Calculated properties

[DFT (r2SCAN)] TiCrC in No. 160: mean density of states in a window of roughly ±0.4 eV centred on EF = 0.822 states/eV per atom
[DFT-PBEsol] Co3Cu2Al8 in Cmmm, Rh substituting for Co (8-fold site), 1 in 6: mean density of states in a window of roughly ±0.4 eV centred on EF = 0.367 states/eV per atom
[DFT-PBEsol] Ir2Si in Pnma, Ni substituting for Si, 1 in 8: mean density of states in a window of roughly ±0.4 eV centred on EF = 0.595 states/eV per atom
[DFT (LDA)] CaIrAl3Ga3 in No. 99: mean density of states in a window of roughly ±0.4 eV centred on EF = 0.340 states/eV per atom